- orthorhombic Hf$_{6}$In$_{3}$MoNb$_{2}$ in Cmmm: PBEsol+DMFT calculated band gap 0.0 eV
- orthorhombic Al$_{2}$As$_{3}$B$_{3}$Sb$_{2}$ in Imm2: r2SCAN+D4 density of states within about 0.2 eV of the Fermi level 0.051 states/eV per atom
- HfRu2B2 in I4/mmm, at 8 GPa: PBEsol density of states within about 0.2 eV of the Fermi level 0.597 states/eV per atom
- trigonal Ag$_{2}$BaMgO$_{8}$V$_{2}$ in P$\bar{3}$: PBEsol (remark: without LO-TO splitting) highest zone-center phonon frequency 867 cm⁻¹